Simulation summary

HSE06 on r²SCAN geometries run on InAlP2:Se (space group P-4m2) with Se substituting 6.25% of P, [Se_P] = 1.4×10²¹ cm⁻³, periodically doped ordered alloy, neutral impurities, r2SCAN cell parameters from before doping, excluding SOC (remark: not checked against measurements) finished: shift of the valence band edge on doping (aligned at the host's cores) = -0.104 eV, spectral weight kept by the valence band edge = 97 %, share of the valence band edge on Se = 2.9 %, shift of the conduction band edge on doping (aligned at the host's cores) = -0.130 eV, spectral weight kept by the conduction band edge = 93 %, share of the conduction band edge on Se = 3.5 %
LAK on r²SCAN geometries run on rutile GeO2 (P42/mnm) with Cl on 3.12% of the O sites (2.2×10²¹ cm⁻³), periodic array of neutral dopants, at the undoped r2SCAN lattice, no spin-orbit coupling (remark: not checked against measurements) finished: shift of the valence band edge on doping (aligned at the host's cores) = -0.026 eV, spectral weight kept by the valence band edge = 96 %, share of the valence band edge on Cl = 3.3 %, shift of the conduction band edge on doping (aligned at the host's cores) = -0.040 eV, spectral weight kept by the conduction band edge = 97 %, share of the conduction band edge on Cl = 1.9 %
r2SCAN run on SiGe (F-43m) with O replacing 1.56% of the Ge atoms (3.7×10²⁰ cm⁻³), ordered alloy, periodic array of neutral dopants, at the undoped r2SCAN lattice, site symmetry mm2, no spin-orbit coupling (remark: not checked against measurements) finished: shift of the valence band edge on doping (aligned at the host's cores) = -0.055 eV, spectral weight kept by the valence band edge = 86 %, share of the valence band edge on O = 0.4 %, shift of the conduction band edge on doping (aligned at the host's cores) = -0.029 eV, spectral weight kept by the conduction band edge = 85 %, share of the conduction band edge on O = 1.8 %
HSE06 on r²SCAN geometries run on BP (F-43m) with Te replacing 1.56% of the P atoms (6.7×10²⁰ cm⁻³), neutral dopants in a periodic supercell, undoped r2SCAN lattice parameters, without SOC (remark: not checked against measurements) finished: shift of the valence band edge on doping (aligned at the host's cores) = -0.024 eV, spectral weight kept by the valence band edge = 99 %, share of the valence band edge on Te = 1.1 %, shift of the conduction band edge on doping (aligned at the host's cores) = -0.078 eV, spectral weight kept by the conduction band edge = 97 %, share of the conduction band edge on Te = 3.5 %